O vacancy plus added H and F near the interface between amorphous Al2O3 and the amorphous SiO2 beneath it, distance from interface 1 into the amorphous Al2O3: 0.6 Å by HSE06 (remark: one site in one model; includes a wider rearrangement of the stack; this method missed its lab check) => trap energy E_T − E_V for the +2/0 transition, with respect to the a-Al2O3 valence band 3.12 eV